crystal; symmetry; method; calculated band gap [eV]
NbOIBr; P1, #1; vdW-DF3-opt2; 0.7